First-principles data

| compound | space group | case | method | E_form [eV/atom] | observed |
|---|---|---|---|---|---|
| TlGa25SbAs25 | P1, triclinic | - | r2SCANh | -0.4 | - |
| CuAuAl2O4 | R-3m, rhombohedral | - | HSE06 hybrid DFT | -2.1 | - |
| RbK3Cu4Te4 | P-3m1, trigonal | - | r2SCAN meta-GGA | -0.7 | - |
| BaCa2H5F | P4/nmm, tetragonal | - | r2SCAN meta-GGA | -1.2 | - |
| VW4C5 | P63/mmc, hexagonal | - | r2SCAN meta-GGA | -0.2 | - |
| Zn15PdTe15 | Pmn21, orthorhombic | - | r2SCAN meta-GGA | -0.5 | - |
| Ag6VCl8 | Fm-3m | - | r2SCAN+rVV10 | -0.9 | - |
| Li2TeO4 (lithium tellurate) | P21/c, monoclinic | - | r2SCAN+rVV10 | -1.7 | - |
| Cs3AsS4 (cesium tetrathioarsenate) | Pnma, orthorhombic | - | r2SCAN+rVV10 | -1.1 | - |
| KBF4 (potassium fluoborate) | Ia-3d, cubic | - | r2SCAN meta-GGA | -3.2 | KBF4 (Pnma): formation enthalpy -1887 kJ/mol, or -3.26 eV/atom (single crystal, 298 K, reaction calorimetry) |
| Ta4HgC2PS2 | P-6m2, hexagonal | - | r2SCAN meta-GGA | -0.8 | - |
| SnTa2O6 | C2 | - | r2SCAN meta-GGA | -2.6 | - |
| ordered Pd2In0.5Al0.5 | P4/nmm, tetragonal | - | r2SCAN+rVV10 | -0.7 | - |
| (As4S4)(S8)4 | C222, orthorhombic | - | r2SCAN+rVV10 | 0.0 | - |
| MnN (manganese mononitride) | P4/mmm, tetragonal | - | r2SCAN meta-GGA | -0.5 | - |
| KBa7Cu4(AsO4)7(SO4) | Pm, monoclinic | - | HSE06 hybrid DFT | -1.9 | - |
| AlV(P2O7)2 | P-1, triclinic | - | r2SCAN+rVV10 | -2.5 | - |
| Mg2In2Se5 | R3m | - | r2SCAN+U+rVV10 | -1.0 | - |
| PbMg8Si7F48 | R-3 | - | r2SCAN meta-GGA | -3.5 | - |
| Cd6ZnSb2Te4 | P21/c, monoclinic | - | r2SCAN+rVV10 | -0.3 | - |
| CsBa2La4Al3Ti2Ta2O22 | P21/c, monoclinic | - | r2SCAN meta-GGA | -3.4 | - |
| NaY2S3 | P63/mmc, hexagonal | - | r2SCAN meta-GGA | -2.2 | - |
| Ru2GaAlSi | I4mm, tetragonal | - | r2SCAN meta-GGA | -0.6 | - |
| MoSeCl | F-43m, cubic | - | r2SCAN+rVV10 | -0.9 | - |
| LiMgOF | P4/nmm, tetragonal | - | r2SCAN meta-GGA | -3.0 | - |
| RbNaNi2Rh2AlSi3 | P4mm, tetragonal | - | r2SCAN+rVV10 | -0.5 | - |
| trigonal magnesium arsenide | - | non-spin-polarized | r2SCAN+rVV10 | -0.8 | Mg3As2 (phase not stated): formation enthalpy -371.5 kJ/mol (298 K) |
| MoO3 (molybdic oxide) | P212121, orthorhombic | - | r2SCAN meta-GGA | -2.1 | MoO3 (orthorhombic, Pnma): formation enthalpy -745 kJ/mol (298 K) |
| Hf2ZrC2F2 | R-3m | - | r2SCAN meta-GGA | -2.0 | - |
| Ag10Si4O13 | P-1 | - | r2SCAN meta-GGA | -1.4 | - |
| Zr2O3(OH)2 | P21/c, monoclinic | - | r2SCAN meta-GGA | -2.8 | - |
| Cs2Yb6Au2SnSb3 | P4mm, tetragonal | - | r2SCAN+rVV10 | -1.0 | - |